Computed values

HSE06 gives ordered AlP$_{0.6}$As$_{0.4}$ (R3m, No. 160) a calculated energy band gap of 1.98 eV. LDA gives intermetallic Na$_9$Ga$_4$ (Cmcm, No. 63) a density of states within about 0.4 eV of the Fermi energy of 0.406 states/eV per atom. PET-OMAD-S (machine-learned potential) predicts that Y2InAlN4 (P2/m) has an atomic volume of 12.3 Å^3/atom. r²SCAN0 gives Li$_3$ScAs$_2$Mo$_2$O$_{14}$ (P-1, No. 2) a calculated min. direct gap of 5.456 eV. PBE predicts that a freestanding sheet of MoReS$_3$Se (uniaxially strained by +0.75% along a shortest lattice vector) has a density of states within about 0.2 eV of the Fermi energy of 0.492 states/eV per atom. PET-OMat-S+D3(BJ) (machine-learned potential) gives the tungsten sulfide WS$_3$ (P4/nmm, No. 129) an atomic volume of 27.7 Å^3/atom. r2SCAN predicts that Hf$_2$Zr$_2$S$_3$Se$_5$ (P3m1, No. 156) (+1% (0001) biaxial strain) has a CBM effective mass of 0.51 m0. PBEsol gives GaBAsSb (P3m1, No. 156) a formation energy from the elements of 0.22 eV/atom. PBE predicts that intermetallic WNb (Pm-3m, No. 221) (at 4 gigapascals) has a density of states within about 0.2 eV of the Fermi energy of 0.593 states/eV per atom and a mean Fermi velocity ⟨v$_F$⟩ of 8.095 10⁵ m/s. rSCAN predicts that the ruthenium silicide RuSi$_2$ (Fm-3m, No. 225) has a density of states within about 0.2 eV of the Fermi energy of 0.706 states/eV per atom and a mean Fermi velocity ⟨v$_F$⟩ of 5.927 10⁵ m/s. PBEsol gives the lead tantalum oxide PbTa$_2$O$_6$ (Pnma, No. 62) (uniaxial ε_[001] = +1.6%, ε$_⊥$ = 0) (remark: doubtful) a hole eff. mass (directional harmonic avg.) of 0.937 m0. PET-MAD-S 1.6 (machine-learned potential) predicts that TeMoSe$_6$ (Pmm2, No. 25) has an atomic volume of 33.6 Å^3/atom.